Task: estimate the r²SCAN result for a neutral missing cesium atom (site 2 of 2) in Cs2Rb2Cl3Br (Pmm2, #25) (biaxially strained by +0.8% in the (100) plane (tetragonal {110}), cell of 32 atoms, relative to the elemental phases) (remark: doubtful: it includes the strain energy of another functional's geometry).
Answer: formation energy 4.99 eV

Task: estimate the r²SCAN result for a neutral Cr vacancy (7-fold site) in AuFeCr2Te6 (R3) (30-atom cell, from the pure elements) (remark: doubtful: it includes the strain energy of another functional's geometry).
Answer: formation energy 1.30 eV

Task: estimate the PBEsol result for a neutral missing ruthenium atom in SrRuO3 (strontium ruthenium oxide) (Cmcm, #63) (30-atom supercell, elemental reference states) (remark: doubtful: it includes the strain energy of another functional's geometry).
Answer: formation energy 2.63 eV

Q: What does PBE give for the neutral oxygen self-interstitial in CsYO2 (cesium yttrium oxide) (P63/mmc, #194) (32-atom supercell, elemental reference states) (remark: doubtful: it includes the strain energy of another functional's geometry)?
A: The formation energy is 1.07 eV.

Task: estimate the PET-OMat-S (machine-learned potential) result for a neutral N vacancy in HfZrCN (P3m1) (36-atom cell, from the pure elements).
Answer: formation energy 2.74 eV

Q: What does PBEsol give for a neutral Zr vacancy in Hf2ZrC2N (P3m1) (under +2.4% of biaxial strain in the (0001) plane, 24-atom cell, from the pure elements) (remark: doubtful: it includes the strain energy of another functional's geometry)?
A: The formation energy is 7.27 eV.

Q: What does PET-OMAD-S (machine-learned potential) give for a neutral missing tantalum atom (3-fold site) in TaMoN2 (tantalum molybdenum nitride) (P3, #143) (36-atom supercell, elemental reference states)?
A: The formation energy is 3.19 eV.

Task: estimate the r²SCAN result for a neutral missing selenium atom (next to 4 Cd) in Cd3ZnS2Se2 (P3m1, #156) (32-atom supercell, elemental reference states).
Answer: formation energy 2.75 eV

Q: What does SevenNet-l3i5 (machine-learned potential) give for a neutral H interstitial in willemite-II Si3N4 (I-43d) (28-atom cell, from the pure elements)?
A: The formation energy is 1.28 eV.

Q: What does PBE give for a neutral missing titanium atom in Ti2HfCN2 (P-3m1, #164) (24-atom supercell, elemental reference states) (remark: doubtful: it includes the strain energy of another functional's geometry)?
A: The formation energy is 4.72 eV.

Task: estimate the PBE+D3(BJ) result for a neutral missing sulfur atom (site 2 of 3) in Mo2S3Se (Pmn21, #31) (24-atom supercell, elemental reference states).
Answer: formation energy 3.38 eV

Q: What does SevenNet-0 (machine-learned potential) give for the neutral oxygen self-interstitial in Pb2TiNbO6 (lead titanium niobium oxide) (P4/mmm, #123) (30-atom supercell, elemental reference states)?
A: The formation energy is -2.04 eV.